Computed values

Within r2SCAN+rVV10 shifted to the HSE06 gap, ScI₂Cl (C2/m, #12) is found to have a n at 589 nm along the indicatrix axis 41° from the crystallographic c axis of 2.13, a real part of the refractive index for E ∥ b at 589 nm of 2.16 and a refractive index n at 23° from [100] (λ = 589 nm) of 2.32.